Computed values

DFT-HSE06 run on CsZnCdBO₃Cl₂ in R3 (remark: doubtful: it includes the strain energy of another functional's geometry) finished: ΔH_mix relative to CsZn₂BO₃Cl₂ (R32) and CsCd₂BO₃Cl₂ (R32) = -0.855 meV/atom